Calculations on monoclinic Ca4GaNbO8 in P2_1/c with DFT (r2SCAN) yield an average Bader charge of Ca of 1.59 e, an average Bader charge of Ga of 1.86 e, an average Bader charge of Nb of 2.82 e and an average Bader charge of O of -1.38 e.
With r²SCAN+rVV10, we obtain for Sr2CaAsCl3 in P4/mmm an average Bader charge of Sr of 1.52 e, an average Bader charge of Ca of 1.53 e, an average Bader charge of As of -2.01 e and an average Bader charge of Cl of -0.85 e.
With r²SCAN+rVV10, we obtain for rhombohedral Bi2SnTe4 in R-3m an average Bader charge of Bi of 0.76 e, an average Bader charge of Sn of 0.72 e and an average Bader charge of Te of -0.56 e.
With DFT (r2SCAN), we obtain for hexagonal Sc6IrP2 in P-62m an average Bader charge of Sc of 1.37 e, an average Bader charge of Ir of -3.71 e and an average Bader charge of P of -2.26 e.
Calculations on Ti4NbMn5 in P4/mmm with DFT (r2SCAN) yield an average Bader charge of Ti of 1.11 e, an average Bader charge of Nb of 0.65 e and an average Bader charge of Mn of -1.02 e.
Calculations on monoclinic RbHgCdBr5 in C2/c with r²SCAN+rVV10 yield an average Bader charge of Rb of 0.86 e, an average Bader charge of Hg of 0.70 e, an average Bader charge of Cd of 1.10 e and an average Bader charge of Br of -0.53 e.
With r²SCAN+rVV10, we obtain for orthorhombic Ba3Ag4As4 in Immm an average Bader charge of Ba of 1.28 e, an average Bader charge of Ag of -0.04 e and an average Bader charge of As of -0.92 e.
With DFT (r2SCAN), we obtain for monoclinic Li3Cr2PaSe6 in C2/m an average Bader charge of Li of 0.90 e, an average Bader charge of Cr of 1.17 e, an average Bader charge of Pa of 2.12 e and an average Bader charge of Se of -1.19 e.
With DFT (r2SCAN), we obtain for SrMg22Ga6 in Fm-3m an average Bader charge of Sr of 1.16 e, an average Bader charge of Mg of 1.01 e and an average Bader charge of Ga of -3.64 e.
With DFT (r2SCAN), we obtain for RhAgZn6 in Pmm2 an average Bader charge of Rh of -0.76 e, an average Bader charge of Ag of -0.38 e and an average Bader charge of Zn of 0.19 e.
Calculations on tetragonal Cs2MnF5 in P4/mmm with r²SCAN+U yield an average Bader charge of Cs of 0.93 e, an average Bader charge of Mn of 2.02 e and an average Bader charge of F of -0.78 e.
With DFT (r2SCAN), we obtain for L12 HfPt3 in Pm-3m an average Bader charge of Hf of 2.01 e and an average Bader charge of Pt of -0.67 e.